First-principles data

Task: estimate the B3LYP-D4/C-PCM with 12 explicit outer waters result for the water-solvated dianion C₇H₄O₃²⁻ (singlet; ligand, in any protonation state: salicylate).
Answer: mean number of H-bonds donated by the solute to the outer waters 0.0 and average hydrogen-bond number ⟨N_HB⟩ (donor: outer waters, acceptor: solute) 7.3